optB88-vdW//rev-vdW-DF2 run on formation of CO* and adsorbed atomic carbon from CCO* on molybdenum (321) precovered with O at an areal density of 18.9 at./nm², simulation cell of 1.11 nm² in the surface plane (remark: the same calculation in rev-vdW-DF2 missed its lab check on clean surfaces' barriers; the surface itself rearranges; the layer rearranges into a lower form than its reference; an adsorbed state may be short-lived; the layer has a lower arrangement that the search missed; counts from the reactant's rearranged layer; may include a further rebuilding of the surface) finished: E_a from the adsorbed reactant = 1.69 eV
RPBE//rev-vdW-DF2 run on N₂O* → N₂* + O* on acac-precovered Ir(111) (3.1 acac/nm²), 1.61 nm² cell, acac: acetylacetonate (remark: an adsorbed state may be short-lived; the layer has a lower arrangement that the search missed; the search may have missed a lower arrangement of the layer; the reactant is unbound in this method, so this means little) finished: E_a from the adsorbed reactant = 0.05 eV
rev-vdW-DF2 run on reaction Ru(PhEt)(chd)* → Ru(PhEt)* + chd* on Ru(0001) precovered with 0.6 PhEt per nm², 1.59 nm² cell, PhEt: ethylbenzene, chd: 1,3-cyclohexadiene (remark: this method missed its lab check on clean surfaces' barriers; the barrier may be too high, as the path starts above the reactants' lowest state; further bonds break past the saddle) finished: E_a from the adsorbed reactant = 4.04 eV, transition-state energy relative to the gas-phase reactant = 2.38 eV
r²SCAN+rVV10//rev-vdW-DF2 run on reaction Zr(CH3)(Cp)* → Zr(Cp)* + CH3* on Al-terminated D023-ZrAl3(110) (remark: the same calculation in rev-vdW-DF2 missed its lab check) finished: E_a from the adsorbed reactant = 0.58 eV